Al$_3$Cu$_2$AgO$_6$ (space group C2/m) by revPBE+D3(BJ) → calculated band gap 1.65 eV
GeHfCSn (space group R3m) by rev-vdW-DF2 → density 7.592 g/cm³, mean distance to the nearest neighbour 2.320 Å, lattice constant a 3.721 Å, lattice constant c 20.89 Å, mean distance from the Hf site to its 3 nearest neighbours 2.210 Å
Pt$_3$Co$_3$Mn$_2$ (space group Pmm2) by r2SCAN (remark: doubtful: it relaxed to a cell whose proportions differ from the given one's by over 8%) → volume 13.6 Å³/atom
PbSiC$_2$ (space group P6$_3$mc) by PBE → lattice constant a 3.417 Å, lattice constant c 11.37 Å, density 7.495 g/cm³, mean distance to the nearest neighbour 1.982 Å
ZnSn$_2$Pb$_3$Se$_6$ (space group P4mm) by PET-MAD-S 1.6 (machine-learned potential) (remark: without LO-TO splitting) → highest zone-center phonon 208 cm-1
CuPt-ordered In$_{0.5}$Al$_{0.5}$P (space group R3m) by GFN1-xTB (tight binding) → volume 23.8 Å³/atom
TiSnCa$_2$O$_6$ (space group P4/mmm) by SevenNet-0 (machine-learned potential) → lowest optical phonon at the zone centre (negative if imaginary) -172.4 cm⁻¹
Janus SnSSe (space group P3m1) by vdW-DF-cx → elastic constant C33 32.15 GPa, elastic constant C44 12.37 GPa